We ran TASK on the O interstitial near the amorphous Al2O3/bixbyite In2O3(001) interface (z = 0.4 Å into a-Al2O3 (z = 0 at interface 2), bonding neighbors: q = +2, 2 Al + 1 In, and q = -2, 4 Al) (remark: one site in one model; one charge is only metastable; the defect moves or rebonds away from this site; its depth differs with its charge; a lower state of another sort isn't counted; the same calculation in HSE06 missed its lab check) and found that its +2/+1 transition level above the VBM of bixbyite In2O3 is -0.72 eV.